A Cl atom (bonded to Mo, and to Ge of the surface; one of 4 alike) of intact adsorbed MoOCl4 on bare Ge(100) slab with p(2×2) dimer buckling (areal coverage of 0.78 per square nanometer) was studied in r2SCAN+rVV10 (remark: at best metastable, as a reacted form is lower), where its bond length Cl-Mo equals 2.46 Å, its bond length Cl-Ge (to the surface) equals 2.43 Å and its height above the adsorbate-free surface's top heavy atom equals 1.3 Å.